1. tantalum nitride (TaN) [P-62m, No. 189], diffusion of interstitial Cl, at rest Cl takes a site of N and pushes that atom out, in the fastest direction, nearly isotropic, under 1 bar each of HCl and H2, as if the solution stayed dilute and no compound formed: RPBE + harmonic transition-state theory on rescaled r²SCAN geometries and vibrations (remark: not checked against measurements; the small cell strains the interstitial, raising its energy; the small cell strains the saddle, raising its energy; one saddle of the network is mostly a move of host atoms, with an assumed prefactor; a lower path may have been missed) log₁₀ of the permeability Φ (atoms m⁻¹ s⁻¹) at 100 °C -137.1, log₁₀ of the permeability Φ (atoms m⁻¹ s⁻¹) at 400 °C -68.2, log₁₀ of the permeability Φ (atoms m⁻¹ s⁻¹) at 800 °C -36.2
2. cleavage of the Si-N bond in SiH$_{2}$(NH$_{2}$)-NHSiH$_{3}$ (a model cluster for hydrogen-rich silicon nitride or polysilazane) by aqueous H$_{3}$PO$_{4}$, with 3 extra explicit water molecules and 1 M etchant, via an associative route: LC-ωPBE-D3(BJ)/SMD//B3LYP-D4 (remark: this method missed its lab check; probably overstates the barrier, as another protonated group would leave first; ωB97M-V's Si-N barriers are far below those from measured etch rates) overall free-energy barrier ΔG‡ (25 °C, largest climb from the reactants or any earlier minimum) 34.3 kJ mol⁻¹, decadic logarithm of the Eyring–Polanyi rate per bond in s⁻¹ at 25 °C with etchant at 1 mol dm⁻³ 6.8
3. AlHI2 adsorbed on Al-terminated RuAl(100): rev-vdW-DF2 (remark: this method missed its lab check) binding energy to the surface (negative if bound) -2.80 eV, formation energy referenced to solid Al and gas-phase HI and H$_{2}$ -4.23 eV
4. C [Fd-3m, No. 227], substitutional B impurity complexed with a substitutional Si impurity, lowest formation energy configuration for each q: HSE06 hybrid DFT relaxation volume in charge state +1 with the Fermi level at the valence band maximum 9.9 Å3, trace of the relaxation volume tensor for q = +1, E$_{F}$ at the CBM 10.7 Å3, dΔE_f/dε for (001) in-plane biaxial strain (positive in tension), q = +1, ε$_{F}$ = 0 at the VBM -511 meV/%, strain sensitivity of the defect formation energy under [110] uniaxial tensile stress, signed minimum over orientations (q = +1, Fermi level at VBM) -315 meV/%, strain coefficient of the formation energy (tension positive) for uniaxial loading along [110] with free lateral relaxation, most positive over orientations, charge +1, Fermi level at E$_{V}$ -191 meV/%